Q: What does scalar-relativistic ωB97M-V give for an isolated pair of neutral P and In atoms (lowest electronic state found, head-on collision, by centre-of-mass energy) (remark: not checked against measurements)?
A: The distance of closest approach (at 1000 eV) is 0.556 Å and the distance of closest approach (at 3000 eV) is 0.3771 Å.

Q: What does PBE0-D3(BJ)//ωB97X-D3(BJ) give for the gas-phase ion-pair formation e⁻ + MgEtCl → MgEt⁺ + Cl⁻ + e⁻ (remark: not checked against measurements)?
A: The thermochemical threshold energy at 0 K is 7.71 eV.

Task: estimate the rev-vdW-DF2 with HSE06 band edges result for Li on Zr's site in ZrO2 in P42/nmc (with the pure elements as reservoirs) (remark: not checked against measurements).
Answer: formation energy with Fermi level in mid gap 6.08 eV and most stable charge with Fermi level in mid gap -3 e

Q: What does RPBE//rev-vdW-DF2 give for the reaction C2H5* + O* → C2H4* + OH* on Mo(111)?
A: The activation barrier from the separately adsorbed reactants is 0.81 eV.

Task: estimate the r2SCAN+rVV10 result for a tetragonal P4mm PbTiO3(001) slab between two Ir-terminated IrAl(001) contacts held at the same potential (16 cation planes thick, ending in TiO2 below and PbO above, CsCl-type IrAl strained to fit the film, abrupt single-domain model, polarized away from the top interface) (remark: not checked against measurements; the electrode is strained by up to 8.3%; carriers spilled into the film in r2SCAN+rVV10, so barriers and fields reflect a pinned band edge, not the interface).
Answer: out-of-plane polarization in the film's middle as a share of the bulk's 86 %

Q: What does ωB97X-D3(BJ) give for gaseous Hf(MeCp)(NMe2)2⁻ (singlet, anion of: bis(dimethylamido)(methylcyclopentadienyl)hafnium) (remark: more diffuse functions might bind the anion more)?
A: The shortest Hf-C distance (center to ligand) is 2.375 Å, the longest Hf-C distance (center to ligand) is 2.599 Å, the Hf-N distance (center to ligand) is 2.098 Å, the smallest MeCp-Hf-N angle is 115 degrees, the largest MeCp-Hf-N angle is 132 degrees and the N-Hf-N angle is 113 degrees.

Task: estimate the HSE06 on r2SCAN geometries result for GaAs (F-43m) with Cd on 3.12% of the Ga sites (6.9×10²⁰ cm⁻³) (periodic array of neutral dopants, at the undoped r2SCAN lattice, no spin-orbit coupling) (remark: not checked against measurements).
Answer: energy of the conduction valley at L relative to the band edge (undoped host) 0.411 eV and change on doping in the energy of the conduction valley at L relative to the band edge 0.014 eV

Q: What does r2SCAN-D4//ωB97X-D3(BJ) give for the gas-phase dissociative ionization e⁻ + MoO2(NEt2) → MoO2 + NEt2⁺ (rearranged) + 2 e⁻ (remark: not checked against measurements)?
A: The thermochemical threshold energy at 0 K is 9.03 eV.

Task: estimate the RPBE ΔSCF on r2SCAN+rVV10 geometries result for a W atom (in F5W; bonded to 5 F, and to Si of the surface) of reacted WF6 (split into F5W (on Si) and F (on Si)) on bare, unpassivated NiSi(010) (space group No. 62, Pnma setting, b shortest) (adsorbate coverage of 0.89 per nm²) (remark: its lab check passed, but had no case like this; the thin slab distorts; the surface is metastable, as it has a lower form; its calibration, in a metal, may not carry over; other products may be lower; less sure for a transition metal in a compound).
Answer: core-level W 4f7/2 binding energy (from the Fermi level, calibrated to one measured line) 33.67 eV

Task: estimate the r2SCAN with semicore states result for an O atom (bonded to 3 Ga at 1.88 to 1.93 Å) in amorphous In-Ga-Zn-O (In:Ga:Zn = 3:2:1) (undefected host, quenched structure no. 1) (remark: such values missed their lab check; a learned potential made the glass).
Answer: quadrupole coupling C_Q of ¹⁷O 5.42 MHz

Task: estimate the optB88-vdW//rev-vdW-DF2 result for CH2OH adsorbed on Si-terminated Mo5Si3(110) (remark: the same calculation in rev-vdW-DF2 missed its lab check).
Answer: formation energy (against CH4(g), H2O(g) and H2(g)) 0.82 eV

Task: estimate the TASK on r2SCAN geometries result for Si3Ge (P-4m2) with Al on 1.04% of the Si sites (3.8×10²⁰ cm⁻³) (ordered alloy, periodic array of neutral dopants, site beside 2 Si and 2 Ge, at the undoped r2SCAN lattice, site symmetry mm2, no spin-orbit coupling) (remark: not checked against measurements).
Answer: calculated band gap of the undoped host 0.757 eV

Q: What does rev-vdW-DF2 give for Si2H6_ad on the Si termination of tetragonal MoSi2(112) already bearing O adatoms at an areal density of 7.3 nm⁻² (1.24 nm² of surface per periodic cell) (remark: this method missed its lab check on clean surfaces; the surface itself rearranges; the layer rearranges into a lower form than its reference; may include a further rebuilding of the surface)?
A: The adsorption energy (negative if bound) is -0.52 eV and the change in adsorption energy from the clean surface (positive if weaker) is -0.13 eV.

Task: estimate the HSE06 on r2SCAN geometries result for an O atom (bonded to 2 In, 1 Ga and 1 Zn; 2.93 Å from the defect) at interstitial H (charge -1; as a hydroxyl; nearest metals Zn at 2.3 Å, Zn at 2.5 Å, In at 2.6 Å, In at 2.6 Å and Ga at 3.0 Å) in amorphous InGaZnO4 (cooled at 3 K/ps) (remark: such values missed their lab check; a learned potential made the glass; it may ionize in a larger cell; metals trap two of the electrons, and in HSE06 such forms are almost never as stable as charge +1).
Answer: quadrupole coupling C_Q of ¹⁷O 1.10 MHz

Task: estimate the r2SCAN+rVV10 result for the etch step (*Si)2(*SiCl)GeCl + Cl(g) → Ge-Cl-Si, with the radical bridging the two atoms whose bond has parted (Cl• breaking the Ge-Si dimer bond, from the Ge side; Ge in place of the reacting Si atom) on Si(100)-(2×1), with one Cl on each dimer atom (1.18 nm² cell) (remark: not checked against measurements; without the halogen atom's spin-orbit coupling).
Answer: adsorption energy before reaction (negative if bound) -0.36 eV

Task: estimate the PW6B95-D3(BJ)//ωB97X-D3(BJ) result for the product complex of the gas-phase protolysis MoCp(CO)2(NO) + HI → MoI(CO)2(NO) + CpH (total electron spin 0) (remark: not checked against measurements).
Answer: enthalpy at 298 K relative to the separated reactants 17.3 kJ/mol